Calculations on a neutral Ni vacancy in L10 NiPt (space group P4/mmm) with r²SCAN with the RPA's correction yield a Ni vacancy formation energy with RPA correction of 1.27 eV.